First-principles data

When a surface Hf atom (bonded to 7 O; 1.3 Å below the adsorbate-free surface's top heavy atom) beside reacted XeF2 (split into Xe (with no bond to the surface) and 2 × F (on Hf)) on hydroxylated m-HfO2(001) slab with 7.6 bridge-bonded OH per nm² of surface (adsorbate coverage of 0.95 per nm²) is calculated with HSE06 ΔSCF on r²SCAN+rVV10 geometries (remark: its lab check passed, but had no case like this; its calibration, in a metal, may not carry over; other products may be lower; less sure for a transition metal in a compound), the core-level Hf 4f7/2 binding energy (from the vacuum level of the adsorbate-free surface, calibrated to one measured line) is 21.79 eV.